{"formula": "hexagonal SrCdSn", "sg": "P63mc", "xc": "rMS-RPBEl", "E_form [eV/atom]": -0.56}
{"formula": "rhombohedral Pb2Se3S", "sg": "R-3m", "xc": "HSE06", "E_form [eV/atom]": 0.00}
{"formula": "B3As2Sb", "sg": "P3m1", "xc": "SCAN", "E_form [eV/atom]": 0.12}
{"formula": "trigonal Cd5HgTe6", "sg": "P31m", "xc": "optB86b-vdW", "remark": "doubtful: it includes the strain energy of another functional's geometry", "E_form [eV/atom]": -0.31}
{"formula": "BiScO2S", "sg": "P4mm", "xc": "LDA", "remark": "doubtful: it includes the strain energy of another functional's geometry", "E_form [eV/atom]": -2.29}
{"formula": "triclinic In4AlGaP4Sb2", "sg": "P1", "xc": "rev-vdW-DF2", "remark": "doubtful: it includes the strain energy of another functional's geometry", "E_form [eV/atom]": -0.19}
{"formula": "orthorhombic MoCo", "sg": "Pmma", "xc": "PBEsol", "E_form [eV/atom]": -0.01}
{"formula": "tetragonal CaCuTeF", "sg": "P4/nmm", "xc": "r²SCAN", "E_form [eV/atom]": -2.05}
{"formula": "Y2Au2Te", "sg": "P-6m2", "xc": "HSE06", "E_form [eV/atom]": -1.03}
{"formula": "orthorhombic Ca2PdSi", "sg": "Amm2", "xc": "LAK", "E_form [eV/atom]": -0.55}
{"formula": "trigonal ScInAlN3", "sg": "P3m1", "xc": "PET-OMAD-S (machine-learned potential)", "E_form [eV/atom]": -1.01}
{"formula": "hexagonal TiPdAl", "sg": "P63/mmc", "xc": "PBEsol", "E_form [eV/atom]": -0.70}